DFT results

tetragonal La2Ir4GaGe3 (P-4m2); DFT (r2SCAN); ρλ figure of merit along the worst transport axis: 29.1 ×10⁻¹⁶ Ω m²
orthorhombic Sc2NbRh5 (Pbam); DFT (r2SCAN); ΔEf: -0.76 eV/atom
hcp Sm; DFT (r2SCAN); ρλ figure of merit along the worst transport axis: 17.6 ×10⁻¹⁶ Ω m²
Sc2Cu4Zn5 (Fmmm); DFT (r2SCAN); mean Bader effective charge QB of Sc: 1.60 e; mean Bader effective charge QB of Cu: -0.56 e; mean Bader effective charge QB of Zn: -0.19 e
C12H8F2N2 (P21/c); r²SCAN+rVV10; mean Bader atomic volume of carbon: 10.2 Å3; mean Bader atomic volume of hydrogen: 6.2 Å3; mean Bader atomic volume of nitrogen: 13.7 Å3; mean Bader atomic volume of fluorine: 17.0 Å3
tetragonal Sc5Al2Sn (I4/mcm); DFT (r2SCAN); bulk modulus B: 72 GPa
monoclinic CaBi(BF4)F6 (P2_1/c); DFT (r2SCAN); average volume per atom: 13.9 Å³/atom
tetragonal TiMo5Ga2 (P-4m2); DFT (r2SCAN); ρλ figure of merit along the worst transport axis: 23.8 ×10⁻¹⁶ Ω m²